Simulation summary

At the r²SCAN level, the Ge3 Y1(110) surface [No. 63] (7.8 Å slab) shows a surface energy of 1.13 J m⁻². According to r²SCAN, the (001) surface of Ti5NbAl6 [Immm] (17.8 Å film) has a surface energy of 1.76 J m⁻².